DFT results

HISS run on stannite-type Cu2ZnSiTe4 finished: theoretical widest gap near the Fermi level = 1.463 eV, theoretical gap between filled and empty levels = 1.463 eV; vs observed: band gap 1.47 eV (tetragonal)